DFT results

At the DFT (PBEsol) level, CsLi2Br3 (space group No. 115) (remark: doubtful) shows a hole mass (harmonic mean over directions) of 1.500 m_e.
According to DFT (PBEsol), Ca4PtAg (space group C2/c) has a formation energy of -0.45 eV per atom.
According to r2SCAN meta-GGA, Sr2InBi5 (space group No. 139) (remark: without LO-TO splitting) has a highest zone-center phonon frequency of 120 cm⁻¹.
At the DFT (PBEsol) level, TiSSe (space group No. 5) (atomic ordering with I212121 symmetry) shows a volume of 25.5 Å³ per atom.
At the MACE-MPA-0 (machine-learned potential) level, ScZn3AlO6 (space group No. 160) shows a volume of 11.6 Å³ per atom.
At the rVV10 level, CSe2 (space group No. 64) (at a pressure of 0.5 GPa) shows a shear modulus (Hill average) of 4.43 GPa, a Young's modulus (Hill average) of 11.94 GPa and a Poisson's ratio (Hill average) of 0.347.
According to r2SCAN meta-GGA, WMn2AlB4 (space group No. 47) (constrained to the CrMn2AlB4 lattice) has a longitudinal speed of sound in a polycrystal of 8.460 km/s, a transverse speed of sound in a polycrystal of 4.905 km/s and an elastic Debye temperature of 800.8 K.
At the DFT (PBEsol) level, Co4AgNiAl2 (space group No. 65) shows a density of states within about 0.2 eV of the Fermi level of 1.172 states/eV per atom, a spin polarisation near the Fermi level of -68.06 % and a largest spin moment on one atom of 1.116 μB.
At the HSE06+BSE level, K6OSe2 (space group No. 164) (sheared by +4.5% between the [1-100] and [0001] axes) shows a median energy of the optical transitions of 4.988 eV.
At the PET-OMat-S (machine-learned potential) level, Fe5CoPt6 (space group No. 71) shows a lowest optical phonon at the zone centre (negative if imaginary) of 80.40 cm⁻¹.
At the EAM (force field) level, TiCo7 (space group No. 187) shows a shear modulus (Hill average) of 57.78 GPa, a Young's modulus (Hill average) of 155.8 GPa, an elastic constant C11 of 240.5 GPa, an elastic constant C12 of 146.4 GPa, an elastic constant C13 of 114.6 GPa and an elastic constant C33 of 311.0 GPa.
At the HSE06 hybrid DFT level, BaPdS3 (space group No. 194) shows a calculated smallest direct gap of 1.151 eV.
At the r2SCAN meta-GGA level, Au6In2Sb (space group C2/m) (remark: doubtful: it relaxed to a cell whose proportions differ from the given one's by over 8%; without LO-TO splitting) shows a highest zone-center phonon frequency of 147 cm⁻¹.
At the rVV10 level, C10H18Br2N4S2Sn (space group No. 2) (at a pressure of 1.5 GPa) shows a calculated smallest direct gap of 3.187 eV.
According to r2SCAN meta-GGA, KNaPH (space group P3m1) has a volume of 23.0 Å³ per atom.
At the PET-MAD-S 1.6 (machine-learned potential) level, Pb8S5SeTe2 (space group P2/m) (+1.5% uniaxial strain along [001]) shows an energy relative to the unstrained cell of 0.837 meV/atom and a uniaxial stress, positive in tension of 0.609 GPa.